PrTmS₃ in P2₁/m, No. 11; r2SCAN meta-GGA; Pr 5d PDOS per atom integrated over occupied states: 1.8; Tm 5d PDOS per atom integrated over occupied states: 1.8; S 3p PDOS per atom integrated over occupied states: 4.7; normalized first moment of the occupied S 3p projected density of states about the VBM: -2.21 eV
Zr₃Ga in Pm-3n, No. 223; r2SCAN meta-GGA; Zr 4d PDOS per atom integrated over occupied states: 3.1; centroid of the occupied Zr 4d PDOS (EF = 0): -1.53 eV; Ga 4s PDOS per atom integrated over occupied states: 1.2; centroid of the occupied Ga 4s PDOS (EF = 0): -6.80 eV; Ga 4p PDOS per atom integrated over occupied states: 2.5; centroid of the occupied Ga 4p PDOS (EF = 0): -2.32 eV